Simulation summary

Within BEEF-vdW on rescaled rev-vdW-DF2 geometries, one nitrogen atom incorporated on the niobium sublattice of NbSi2 at 4.1 Å below the silicon-terminated (10-12) face (N displaced from the lattice site after relaxation) (remark: the same calculation in rev-vdW-DF2 missed its lab check on pure metals) is found to have a substitution energy (N taken from gaseous NH3 minus 3/2 H2, Nb returned to solid Nb) of 5.28 eV. Within scalar-relativistic PBE0, an isolated pair of neutral Br and Tc atoms (lowest electronic state found, relative to the separate atoms) (remark: not checked against measurements) is found to have an interaction energy (0.3 Å apart) of 9368.6 eV, an interaction energy (0.35 Å apart) of 6244.3 eV, an interaction energy (0.4 Å apart) of 4371.7 eV, an interaction energy (0.45 Å apart) of 3175.1 eV, an interaction energy (0.5 Å apart) of 2267.4 eV and an interaction energy (0.6 Å apart) of 1218.1 eV. the reaction Si(CH3)2(N(CH3)2)* → N(CH3)2* + Si(CH3)2* on W(110) was studied in rev-vdW-DF2 (remark: not checked against measurements), where its reaction energy (each species adsorbed separately) equals -0.09 eV. gaseous ZnMe(NEt2) was studied in PBE0-D3(BJ), where its dipole moment equals 0.09 D, its HOMO energy equals -5.55 eV, its calculated HOMO-LUMO gap equals 5.29 eV, its zero-point energy equals 454.8 kJ/mol, its standard entropy at 298 K equals 425 J/(mol K) and its harmonic wavenumber of the strongest infrared band equals 2941 cm-1. V_O defect in amorphous In-Ga-Zn oxide, In/Ga/Zn = 5/1/3 (average of all samples) was studied in DD-PBE0 (remark: a learned potential made the glass; not checked against measurements; some of its traps are shallow in r2SCAN, and may ionise in a larger cell), where its transition level below conduction band (+2/0, between each charge's most stable site) equals -0.17 eV. one Rh atom on a free-standing trigonal-prismatic (1H) MoTe2 monolayer missing one Te atom from its upper face was studied in rev-vdW-DF2 on r²SCAN+rVV10 geometries (remark: the same calculation in r2SCAN+rVV10 missed its lab check), where its binding energy (at its deepest site, against the free atom, positive if bound) equals 5.63 eV, its energy relative to the free atom (at the transition state for passing through) equals -3.03 eV, its energy relative to an adatom on the pristine sheet (at its deepest site) equals -2.25 eV and its energy relative to an adatom on the pristine sheet (at the transition state for passing through) equals 0.35 eV. Within r²SCAN+rVV10, the SiH2Cl2 adsorption complex on clean Co(0001) (coverage 1.19 per nm², reacted: split into SiCl2 (on Co) and 2 × H (on Co), 2 Si-H bonds opened) is found to have a shortest bond from adsorbate Si to surface Co of 2.20 Å and a shortest bond from adsorbate H to surface Co of 1.65 Å. The reaction O-H* + AlMe2(OiPr) → O-AlMe(OiPr)* + CH4 (AlMe2(OiPr) = isopropoxodimethylaluminium) at a full inhibitor layer of (dimethylamino)trimethylsilane (bound by SiMe3(NMe2) + H* → SiC3H9* + C2H7N; 2.7 per nm²), less one molecule per cell, on amorphous Al2O3 with 7.2 OH per nm² (1.11 nm² cell) was studied in HSE06-D3(BJ)//r²SCAN+rVV10 (remark: not checked against measurements; one patch of a glass that a learned potential made; the slab has a lower form), where its transition-state energy (relative to the separated reactants) equals -1.65 eV, its activation barrier (from the adsorbed state) equals 0.76 eV, its shift of the transition-state energy by the inhibitor (inhibited less uninhibited surface, each at its best site) equals 0.23 eV, its reaction energy (from the separated reactants to the adsorbed products) equals -2.61 eV and its reaction energy (from the separated reactants to the separated products) equals -3.61 eV. Within PBE0-D3(BJ)/SMD//B3LYP-D4, the aqueous cleavage of the Ti-N bond of Ti(OOH)(OH)2-NHTi(OH)3 (a cluster model of titanium nitride in peroxide) by HF (pathway with the entering group first bound to the metal, at 1 M etchant with 3 more explicit waters) (remark: this method missed its lab check; includes the metal's uptake of water; the metal may hold too few waters; forms with a further bridge, which can be much lower, were left out) is found to have a Gibbs energy of the reactant complex relative to the separated reactants (25 °C) of 8.8 kJ/mol, a Gibbs energy of the first transition state relative to the separated reactants (Ti-F forms and H transfer, 25 °C) of 11.6 kJ/mol, a Gibbs energy of the intermediate relative to the separated reactants (with the bond whole and a new group other than water on the metal, 25 °C) of -35.9 kJ/mol, a Gibbs energy of the second transition state relative to the separated reactants (Ti-N breaks, 25 °C) of -2.7 kJ/mol and a Gibbs energy of the product complex relative to the separated reactants (25 °C) of -74.5 kJ/mol. Within DFT (PBEsol), N-substituted SrTiO3 perovskite (2 N replacing O, 1 O vacancy, 8-f.u. cell) (most stable configuration found, fully relaxed, P1 symmetry, pseudocubic a ≤ b ≤ c) (remark: the same calculation in r2SCAN+rVV10 missed its lab check; functionals disagree on whether it's polar; the cell is polar, so this may be a frozen ferroelectric's response; omits the quantum motion that keeps real SrTiO3 non-polar) is found to have a soft-mode frequency along a of 89 cm-1, a soft-mode frequency along b of 64 cm-1, a soft-mode frequency along c of 132 cm-1, a soft-mode share of the ionic permittivity along a of 0.12, a soft-mode share of the ionic permittivity along b of 0.64 and a soft-mode share of the ionic permittivity along c of 0.32. Ir adatom on free-standing graphene with a F-passivated six-atom pore (one ring missing), one F on each of the 6 rim atoms was studied in RPBE on r²SCAN+rVV10 geometries (remark: the same calculation in r2SCAN+rVV10 missed its lab check; a lower state that displaces an atom of the sheet isn't counted), where its binding energy (at its deepest site, against the free atom, positive if bound) equals 1.34 eV and its energy relative to an adatom on the pristine sheet (at its deepest site) equals -0.69 eV. A substitutional manganese impurity at the hafnium site in monoclinic HfO2 (charge +1, spin 2, about C1 symmetry, nucleus: O with 1 Mn at 1.93 Å and 2 Hf at 2.14 to 2.24 Å, 1.93 Å from the atom with the most spin) was studied in PBEsol on HSE06 geometries (remark: the ground state is unsure), where its isotropic ¹⁷O hyperfine coupling a equals -0.99 MHz, its axial ¹⁷O hyperfine coupling b (A∥ = a + 2b) equals 4.13 MHz, its quadrupole coupling eQVzz/h of ¹⁷O equals -4.24 MHz and its net spin on the atom (in its Voronoi cell) equals 0.125 electrons. Within transition-state theory on optB88-vdW//r²SCAN+rVV10, the reaction [CH3S]* + Ru(tmm)(CO)3 → [CH3S]Ru(tmm)(CO)2* + CO (Ru(tmm)(CO)3 = tricarbonyl(trimethylenemethane)ruthenium) at a full inhibitor layer of methanethiol (bound by MeSH → CH3S* + ½ H2; 6.2 per nm²) on clean TiN (100) facet (1.78 nm² surface unit cell, gas-phase pressure of 10 Pa) (remark: not checked against measurements; an unconfirmed saddle; with estimated vibrations) is found to have a Arrhenius activation energy of the reaction from the adsorbed state (250 °C) of 1.76 eV, a log10 of the rate constant of the reaction from the adsorbed state in s⁻¹ (250 °C) of -5.7 and a log10 of the reaction probability per collision (250 °C) of -18.9. Within transition-state theory on ωB97M-V//r²SCAN+rVV10, the reaction MoO2Cl2 → MoO2Cl2* (in which the surface's O-Si bond parts) at a full inhibitor layer of butanethiol (bound by BuSH → C4H9S* + H*; 0.7 per nm²) on dried a-SiO2 with strained, exposed Si sites and 1.4 free OH/nm² (1.45 nm² surface unit cell, gas-phase pressure of 10 Pa) (remark: not checked against measurements; an unconfirmed saddle; one patch of a glass that a learned potential made; the product can fall back, so it assumes a further step that takes 1 s; the slab has a lower form; with estimated vibrations) is found to have a log10 of the net rate per site in s⁻¹, ignoring competing reactions (250 °C) of -0.9, a log10 of the net rate per site in s⁻¹, ignoring competing reactions (400 °C) of -3.8 and a log10 of the net rate per site in s⁻¹, ignoring competing reactions (550 °C) of -5.6. An O atom (bonded to 1 In, 2 Ga and 1 Zn; 2.72 Å from the defect) at interstitial H (charge -1; as a hydroxyl; nearest metals In at 2.5 Å, In at 2.6 Å, In at 2.6 Å, Ga at 2.9 Å and In at 3.0 Å) in a-In–Ga–Zn–O with cation ratio In:Ga:Zn = 1:2:1 was studied in r2SCAN meta-GGA (remark: not checked against measurements; a learned potential made the glass; it may ionize in a larger cell; metals trap two of the electrons, and in HSE06 such forms are almost never as stable as charge +1; includes a lasting rearrangement of the glass; without the cell's charged background, about 0.2 eV higher per unit of positive charge; with the core hole its sign may differ), where its initial-state O 1s binding-energy shift (relative to its element's mean in the defect-free film) equals 0.02 eV and its initial-state O 1s binding-energy shift (relative to the same atom without the defect) equals -0.05 eV. Within DD-PBE0, interstitial O2 in a-InGaZnO with In:Ga:Zn = 4:2:3 (at a site beside a void where it rests at charge -1 as a superoxide ion, with O bonded to Zn at 2.10 Å, Zn at 2.17 Å, and O bonded to Zn at 2.05 Å, Zn at 2.48 Å, Fermi level at the conduction band minimum, against O2 gas) (remark: a learned potential made the glass; not checked against measurements, and a related check on crystals missed; without dispersion; one site in one model) is found to have a formation energy (charge -2) of -0.27 eV.